crystal & symmetry & functional & remark & magnetic moment [Bohr magnetons per atom] \\
\hline
SrPd$_{5}$ & No. 191 & r²SCAN & - & 0.00 \\
Nb$_{3}$SeS$_{4}$ & No. 160 & r²SCAN & the magnetic order is undecided & 0.09 \\
Cu3MoAsSe3 & Imm2 & r²SCAN & - & 0.00 \\
PdRhTe$_{2}$ & No. 164 & r²SCAN & - & 0.00 \\
Hf$_{3}$TaCu$_{3}$Pb & No. 139 & r²SCAN & - & 0.00 \\
I2 Li4 Mg1 Si1 Te4 & C222, no. 21 & r2SCAN+rVV10 & - & 0.00 \\
Er$_{3}$Zn$_{4}$Si$_{4}$ & No. 42 & r²SCAN & 4f moments left out & 0.00 \\
YGe$_{2}$VTe$_{6}$ & No. 43 & r²SCAN & - & 0.00 \\
CrSi & No. 129 & GGA-PBEsol & - & 0.00 \\
La2Zn2SbAsO2 & P2/m & HSE & - & 0.00 \\
V$_{4}$GaC$_{3}$ & No. 194 & r²SCAN & - & 0.00 \\
ClF2In & P-1 & r2SCAN+rVV10 & - & 0.00 \\
Fe$_{2}$Ga & No. 180 & r²SCAN & - & 1.67 \\
YAc2V2N6 & I4/mmm & r²SCAN & - & 0.00 \\
Mo$_{5}$Sb$_{2}$P$_{4}$ & No. 187 & r²SCAN & - & 0.00 \\
BiW2O7 & I4/mmm & r2SCAN+rVV10 & - & 0.00 \\
Sc2VRe3 & R-3m & r²SCAN & the magnetic order is undecided & 0.03 \\
ZrIr & No. 62 & GGA-PBEsol & - & 0.00 \\
Ti(CO$_{3}$)$_{2}$ & No. 147 & HSEsol & - & 0.00 \\
Sr$_{3}$Ru$_{8}$Sb$_{8}$ & No. 123 & r²SCAN & - & 0.00 \\
KNaBi$_{2}$Te$_{4}$ & No. 166 & r2SCAN+rVV10 & - & 0.00 \\
V$_{3}$Ni$_{10}$Si & No. 12 & r2SCANh & the magnetic order is undecided & 0.07 \\
Nb$_{12}$N$_{13}$ & No. 119 & r²SCAN & - & 0.00 \\
monoclinic Gd$_{2}$MoO$_{6}$ & - & r²SCAN & the magnetic order is undecided & 0.00 \\
K$_{2}$ZnTe$_{2}$ & No. 72 & r2SCAN+rVV10 & - & 0.00 \\
Hf2FeIr5B2 & P4/mbm & r²SCAN & - & 0.38 \\
Ga$_{4}$As$_{2}$O$_{9}$ & No. 55 & r2SCAN+rVV10 & - & 0.00 \\
Sr4GeS2 & I41/amd & r²SCAN & - & 0.00 \\
LiZr$_{2}$Ta$_{3}$N$_{6}$ & No. 193 & r²SCAN & - & 0.00 \\
Pd$_{15}$Se$_{2}$ & No. 65 & r²SCAN & the magnetic order is undecided & 0.08 \\
Na$_{3}$Sr$_{2}$Ca$_{2}$In$_{3}$O$_{10}$ & No. 12 & r²SCAN & - & 0.00 \\
Pd3Au & P63/mmc & r²SCAN & the magnetic order is undecided & 0.17 \\